In [I4/mmm], (001) surface, 6.7 Å film / r2SCAN+D3(BJ) (remark: doubtful) / mean density of states in a window of roughly ±0.2 eV centred on EF 0.409 states/eV per atom
Pb4SiGe [P4/mmm], (101) surface, 16.6 Å film / DFT-PBE / mean density of states in a window of roughly ±0.2 eV centred on EF 0.488 states/eV per atom
Ni3Fe (100) [No. 59], t_film = 4.0 Å / PW91 / mean density of states in a window of roughly ±0.2 eV centred on EF 1.223 states/eV per atom / spin polarization around the Fermi energy -70.48 % / maximum atom-resolved spin moment 2.915 Bohr magnetons
cobalt distannide (101) [No. 140], t_film = 8.2 Å / DFT (LDA) / mean density of states in a window of roughly ±0.2 eV centred on EF 0.695 states/eV per atom
Ru2CoPtAl4 [P4/mmm], (110) surface, 10.5 Å film / WC / mean density of states in a window of roughly ±0.2 eV centred on EF 0.609 states/eV per atom
TaSTe [No. 160], nanosheet, 1L nanosheet / DFT (LDA) / mean density of states in a window of roughly ±0.2 eV centred on EF 0.777 states/eV per atom
ordered Ta0.25Nb0.75N [No. 187] / DFT-PBE / mean density of states in a window of roughly ±0.2 eV centred on EF 0.192 states/eV per atom
molybdenum (001), t_film = 6.3 Å / DFT-PBEsol / mean density of states in a window of roughly ±0.2 eV centred on EF 1.274 states/eV per atom
Hf2Ta3C5 (010) [No. 71], t_film = 9.0 Å / DFT-PBE / mean density of states in a window of roughly ±0.2 eV centred on EF 0.218 states/eV per atom
Li2AuGa [F-43m], (110) surface, 4.4 Å film / DFT (r2SCAN) / mean density of states in a window of roughly ±0.2 eV centred on EF 0.235 states/eV per atom
Ca2Au2Pb [No. 127] / DFT (LDA) / mean density of states in a window of roughly ±0.2 eV centred on EF 0.395 states/eV per atom
cerium monosilicide (001) [No. 62], t_film = 5.9 Å / DFT-PBE / mean density of states in a window of roughly ±0.2 eV centred on EF 3.132 states/eV per atom / spin polarization around the Fermi energy 70.23 % / maximum atom-resolved spin moment 0.985 Bohr magnetons
TaWC (11-20) [No. 156], t_film = 4.6 Å / DFT-PBEsol / mean density of states in a window of roughly ±0.2 eV centred on EF 0.815 states/eV per atom
PdS2 [Pbca], (010) surface, 8.4 Å film / DFT-PBEsol / mean density of states in a window of roughly ±0.2 eV centred on EF 0.206 states/eV per atom
Mn3Pt (0001) [No. 194], t_film = 4.0 Å / DFT-PBEsol (remark: doubtful) / mean density of states in a window of roughly ±0.2 eV centred on EF 1.327 states/eV per atom
rock salt tantalum(IV) carbide (110), t_film = 6.3 Å / DFT-PBE / mean density of states in a window of roughly ±0.2 eV centred on EF 0.408 states/eV per atom